Calculated properties

| Compound | Space group | System | Method | Remark | Result |
|---|---|---|---|---|---|
| BaPb3Pt | I4mm | - | DFT (LDA) | doubtful | near-Fermi-level density of states (DOS, window half-width ≈ 0.2 eV) 0.346 states/eV per atom |
| Mn4NiPd4 | I4/mmm | - | MACE-MPA-0 (machine-learned potential) | - | average volume per atom 15 Å3/atom |
| HgSnS | Cmcm | at 1.5 GPa | r2SCAN+rVV10 | - | average volume per atom 25 Å3/atom |
| Ga2AlP3 | Cm | +2% biaxial strain in the (010) plane | mBJ | - | harmonic mean of the directional hole effective masses 0.379 m0 |
| CdGeMg | F-43m | [111] axis strained uniaxially by +1.5% | MS0 | - | average volume per atom 22 Å3/atom |
| CdHfF6 | P4/mmm | -0.75% biaxial strain in the (001) plane | DFT-PBEsol | doubtful: the smearing may have much effect on the result | R(589 nm) 2.933 %; n at 589 nm 1.413; k (589 nm) 0.002 |
| TiY5Zn6 | Immm | - | DFT (r2SCAN) | - | near-Fermi-level density of states (DOS, window half-width ≈ 0.4 eV) 0.785 states/eV per atom |
| NiTa7 | Im-3m | - | PET-OMat-S (machine-learned potential) | - | bulk modulus B0 193 GPa |
| NiRuSc2 | Fm-3m | - | PET-OMat-S (machine-learned potential) | - | arithmetic mean of the Voigt and Reuss shear moduli 51.41 GPa; E_VRH 135.4 GPa; elastic stiffness coefficient c11 185.4 GPa; elastic stiffness coefficient c12 91.74 GPa; elastic stiffness coefficient c44 54.70 GPa; Voigt-Reuss-Hill Poisson ratio ν_VRH 0.317 |
| KLaTi2O6 | Amm2 | on the lattice of KLaZr2O6 | HSEsol | - | calculated Eg (direct) 4.428 eV |
| Al8Ta2W | C2/m | [001] axis strained uniaxially by -3% | r2SCAN+rVV10 | - | near-Fermi-level density of states (DOS, window half-width ≈ 0.4 eV) 0.347 states/eV per atom |
| Al4LaMg | F-43m | - | HSE12s | - | near-Fermi-level density of states (DOS, window half-width ≈ 0.2 eV) 0.844 states/eV per atom |